Formula & Symmetry & Case & Functional & Remark & Ti-rich equilibrium activation enthalpy of diffusion via V_N, with its most stable site as the zero of energy [eV] & Activation energy for N-vacancy-mediated diffusion at equilibrium under N-rich conditions, referenced to the most stable site [eV] \\
\hline
TiN (titanium nitride) & Fm3̄m & Zn impurity, rich limits from the elemental reference phases or the onset of spontaneous vacancy formation, neglecting secondary compound phases & optB86b-vdW on r2SCAN geometries & the same calculation in r2SCAN missed its lab check & 3.69 & 11.24 \\